Computed values

OsSrBa$_{2}$O$_{6}$ (#87)
functional: DFT-r2SCAN
electric field gradient V$_{zz}$ at Os: -17.2 ×10²¹ V/m²
asymmetry parameter of the electric field gradient at Os: 0.00
absolute value of eQV_zz/h at the osmium nucleus: 358 MHz
highest NQR transition frequency for Os: 179 MHz

Fe$_{3}$CrHf$_{2}$ (#166)
functional: r2SCAN with spin–orbit coupling
MAE/V: 1.47 MJ/m³
magnetic anisotropy ΔE: 0.20 meV per magnetic atom

spinel LiTi2O4 (Fd-3m)
functional: HSE06+D3
computed min. direct gap: 0.64 eV

fergusonite NbYO$_{4}$, titanium substitutional on niobium, in the growth that favours it most
functional: r2SCAN with HSE06 band edges
formation energy at the VBM for charge state +2: 0.04 eV
formation energy at the VBM for charge state 0: 1.57 eV
formation energy at the VBM for charge state -1: 2.63 eV

V$_{2}$Li$_{2}$SeS$_{3}$ (#156)
functional: DFT-r2SCAN
effective mass of conduction electrons within the a–b plane: 1.9 m₀

Mg6PtIn3 (Pnnm)
functional: DFT-r2SCAN
electric field gradient V$_{zz}$ at Pt: 11.3 ×10²¹ V/m²
asymmetry parameter of the electric field gradient at Pt: 0.25

BaAlBO$_{3}$F$_{2}$ (#190), vanadium substitutional on aluminum
functional: DD-RSH-CAM
E$_{CBM}$ - E(−/2−): 0.32 eV

PaCoAu (Cmcm)
functional: DFT-r2SCAN
electric field gradient V$_{zz}$ at Au: -20.4 ×10²¹ V/m²
asymmetry parameter of the electric field gradient at Au: 0.02

AuNi$_{4}$N (#15)
functional: DFT-r2SCAN
electric field gradient V$_{zz}$ at Au: 5.43 ×10²¹ V/m²
asymmetry parameter of the electric field gradient at Au: 0.10
absolute value of eQV_zz/h at the gold nucleus: 71.8 MHz
highest NQR transition frequency for Au: 36.0 MHz

R-3m RbSmO2(0001) on R-3m GeSb2Te4(0001)
functional: r2SCAN+rVV10 with HSE06 band edges
remark: 4f levels left out; this method missed its lab check
barrier height for electrons going from GeSb$_{2}$Te$_{4}$ to RbSmO$_{2}$: 4.28 eV

InIrZr$_{6}$ (#148), 193Ir Mössbauer spectroscopy
functional: DFT-r2SCAN
Ir Mössbauer ΔE$_{Q}$: -0.81 mm/s
electric field gradient V$_{zz}$ at Ir: -5.27 ×10²¹ V/m²
asymmetry parameter of the electric field gradient at Ir: 0.00

SrMg2MnN4 (Pmn21)
functional: r2SCAN with spin–orbit coupling
local orbital moment on Mn for spin quantisation along the c axis: -0.010 μ_B

I4/mcm Zr2Ni(101) on Fm-3m PbS(100)
functional: r2SCAN+rVV10 with HSE06 band edges
remark: this method failed a lab check: a barrier's change between two metals on one substrate
barrier height Φ$_{Bn}$: 0.07 eV

ZnAuZrHf (#38)
functional: DFT-r2SCAN
electric field gradient V$_{zz}$ at Au: 38.0 ×10²¹ V/m²
asymmetry parameter of the electric field gradient at Au: 0.06
absolute value of eQV_zz/h at the gold nucleus: 502 MHz
highest NQR transition frequency for Au: 251 MHz

RuCo$_{4}$Hf$_{5}$ (#123)
functional: r2SCAN with spin–orbit coupling
MAE/V: -0.078 MJ/m³
magnetic anisotropy ΔE: -0.020 meV per magnetic atom

HfLaBa$_{2}$O$_{6}$ (#12)
functional: DFT-HSE06
computed VBM–CBM gap: 0.2 eV

Lu/AlN(000-1) Schottky junction
functional: DFT-r2SCAN
interfacial energy: 0.68 J/m2

AgCu$_{7}$ (#65)
functional: DFT-r2SCAN
lowest volume plasmon energy E$_{p}$: 9.44 eV

AuY$_{3}$O (#63), 197Au Mössbauer spectroscopy
functional: DFT-r2SCAN
Au Mössbauer ΔE$_{Q}$: 3.53 mm/s
electric field gradient V$_{zz}$ at Au: 32.5 ×10²¹ V/m²
asymmetry parameter of the electric field gradient at Au: 0.39

AlW$_{2}$TiC$_{2}$ (#194)
functional: DFT-r2SCAN
smallest principal Drude plasma energy ħω_p: 2.73 eV

TiCoBi (F-43m), holes
functional: HSE06 with spin–orbit coupling
thermopower S with 1e+18 carriers/cm³ at 600 K: 692 μV K⁻¹
thermopower S with 1e+19 carriers/cm³ at 600 K: 494 μV K⁻¹
thermopower S with 1e+20 carriers/cm³ at 600 K: 300 μV K⁻¹
thermopower S with 1e+21 carriers/cm³ at 600 K: 134 μV K⁻¹

In$_{3}$AgTi$_{12}$ (#123)
functional: r2SCAN with spin–orbit coupling
MAE/V: -0.13 MJ/m³
magnetic anisotropy ΔE: -0.020 meV per magnetic atom
spin magnetization μ₀M: 0.69 T

SnI$_{4}$O$_{12}$ (#2), niobium substitutional on tin, in equilibrium with the phases into which the crystal would decompose
functional: r2SCAN+rVV10 with HSE06 band edges
ΔH$_{f}$ (E$_{F}$ = E$_{VBM}$ + E$_{g}$/2): 0.74 eV

Au$_{4}$PdBa$_{7}$ (#8)
functional: DFT-r2SCAN
asymmetry parameter of the electric field gradient at Pd: 0.20